Ho2FeAl3 (space group R-3m), (11-23) surface by r2SCAN+rVV10 -> surface energy γ 1.62 J/m²
PbFCl-type gadolinium oxide chloride by Meep, on r2SCAN with the gap of HSE06 -> extinction ratio of the wire grid at 193 nm 3.5 dB, wire-grid polarizer transmittance at 193 nm 75 %
Tb₂MgNi₂ (space group P4/mbm), (201) surface plane, non-spin-polarized by r2SCAN+rVV10 -> work function 3.35 eV
beta-dizinc pyrophosphate (space group C2/m) by HSE -> net magnetization 0.00 μ_B/atom
Ba₄Zr₃O₁₀ (space group I4/mmm) by HSE -> net magnetization 0.00 μ_B/atom
TaVP (space group Pnma) by the bands' velocities (r2SCAN, with PBEsol's spin-orbit correction) -> ħω_p (r2SCAN, incl. any SOC correction) 4.16 eV
LaScTeO₆ (space group P3̄1c) by TASK -> computed direct–fundamental bandgap difference (TASK) 0.00 eV
PdS2 (space group C2/c) by r²SCAN -> BTE-calculated LTC along the a axis at room temperature using r2SCAN 22.25 W/mK, phonon thermal conductivity along b at room temperature from r²SCAN Boltzmann transport calculations 9.69 W/mK, κL,c(300 K) from DFT (r2SCAN) + phonon BTE 27.41 W/mK, MFP below which phonons contribute 50% of κ_lat at room temperature (r²SCAN, BTE) 74.8 nm, isotope-pure κph at room temperature, averaged over directions (BTE, r2SCAN) 20.65 W/mK, fractional four-phonon contribution to the inverse lifetime of heat-carrying phonons at room temperature from Boltzmann transport theory at the r2SCAN level 6.2 %
mercuric tellurite (space group P1̄), gap: HSE06, wavelength: 589, thickness: 500 by r2SCAN with independent particles and HSE06's gap -> difference in optical absorption threshold between polarizations 0.11 eV, α(589 nm) 0.00 per μm, photovoltaic efficiency limit for an absorber thickness of 500 nm 0.1 %, ion-clamped dielectric constant within the independent-particle approximation (IPA) 4.56, Abbe coefficient 20.8
MgFeGe (space group P4/nmm) by r²SCAN -> elastic shear modulus 46 GPa, elastic modulus (E) 118 GPa
zircon-type erbium vanadate, temperature: 300 by r2SCAN+U -> lattice thermal conductivity along the most conductive direction at room temperature (BTE, r2SCAN+U) 8.84 W/mK, r2SCAN+U BTE mean phonon thermal conductivity at room temperature neglecting phonon-isotope scattering 7.84 W/mK, four-phonon contribution to the total scattering rate of heat-carrying phonons at room temperature (BTE, r2SCAN+U) 6.0 %, phonon mean free path at 50% cumulative lattice thermal conductivity at room temperature (BTE, r2SCAN+U) 31.6 nm, r2SCAN+U phonon thermal conductivity in the a direction at room temperature from Boltzmann transport theory 7.31 W/mK, κ_lat,b (300 K, BTE, r²SCAN+U) 7.31 W/mK
Tl₂CdGeTe₄ (space group I4̄2m) by HSE -> ΔHf -0.34 eV atom⁻¹
wurtzite-stannite Cu2CdGeS4 (space group Pmn21), temperature: 300, mass of: Ge, mass: 28.1 by Boltzmann equation in r2SCAN, with Ge's mass set to 28.1 -> coherence fraction κC/(κP + κC) at room temperature from r2SCAN BTE calculations with one element's mass modified 3.09 %, four-phonon contribution to the total scattering rate of heat-carrying phonons at room temperature with one element's mass modified (BTE, r2SCAN) 17.7 %, mean free path Λ50 at which the normalized cumulative κ_lat reaches 0.5 (r²SCAN BTE, one element's mass modified, T = 300 K) 153.6 nm, κph,a (300 K, r2SCAN BTE, modified mass for one atomic species) 4.77 W/mK, r2SCAN lattice thermal conductivity κ_lat in the b direction at room temperature from the Boltzmann transport equation with one element's mass altered 3.59 W/mK, lattice thermal conductivity along the c axis at room temperature (BTE, r2SCAN, one element's mass modified) 4.67 W/mK
Mg₅In₃ (space group Fmmm) by phonons alone in r2SCAN, at 300 K -> r2SCAN electron mean free path at room temperature, including any spin-orbit correction 14.5 nm, phonon-limited electrical resistivity at room temperature (r2SCAN, including any spin-orbit correction) 7.79 μΩ-cm
ordered In₀.₅Al₀.₅N (space group Pmc2₁) by Meep, on r2SCAN with the gap of HSE06 -> metalens zone efficiency at 633 nm 47.8 %
Sc₃CdN (space group Pm3̄m), (210) surface plane by r²SCAN -> surface energy γ 1.86 J/m²
Ca₃PbSe₄ (space group Pmmm) by Boltzmann equation in r2SCAN+rVV10 -> relative coherence contribution to the lattice thermal conductivity at room temperature (BTE, r2SCAN) 3.37 %, κL anisotropy (max/min) at room temperature from the r²SCAN phonon BTE 1.55, minimum principal component of κph(300 K) from the BTE at the r²SCAN level 3.98 W/mK, mean fractional phonon linewidth at room temperature from r²SCAN Boltzmann transport calculations 1.59 %, Tr(κL)/3 at room temperature from DFT (r2SCAN) and the Boltzmann transport equation 4.88 W/mK
CaNiGa₄ (space group Cmcm) by r²SCAN -> Fermi velocity (RMS average) 7.96 10⁵ m/s, plasma energy along the a direction 6.45 eV, b-axis plasma energy ħω_p 4.11 eV, plasma frequency for light polarized along c 5.47 eV
Sc₄AsSe₃ (space group I4/mmm) by r²SCAN -> clean-limit London penetration depth 50 nm, intrinsic coherence length ξ0 (r²SCAN, SOC-corrected where applicable) 2865 nm, electron–phonon coupling constant times mean square phonon energy (r2SCAN, including any spin–orbit correction) 149 meV², logarithmic average phonon frequency ω_log in r2SCAN, including any spin-orbit correction 18.0 meV
Sr₃SbBO₃ (space group P6₃/mmc) by HSE -> computed E_gap 2.95 eV
SrMgFe(PO₄)₂ (space group P1̄) by r2SCAN+U -> calculated density 3.84 g cm⁻³, formation energy ΔEcp relative to the most competing phases 8 meV/atom
tetragonal spinel LiZnNbO4 (space group P4322) by r2SCANh -> computed min. direct gap 4.51 eV, computed SOC-corrected band gap 4.36 eV, calculated density 4.96 g cm⁻³, formation energy ΔEcp relative to the most competing phases -2 meV/atom
TmCu₃S₃ (space group R3̄) by HSE (remark: 4f moments left out) -> net magnetization 0.00 μ_B/atom
Zn₂NiSeO₆ (space group R3), temperature: 300, grain: 20 by Boltzmann equation in the hybrid HSE06 -> mode-averaged relative phonon linewidth ⟨Γ/ω⟩ (HSE06 + BTE, 300 K) 2.49 %, coherence fraction κC/κL at room temperature (HSE06, BTE) 6.88 %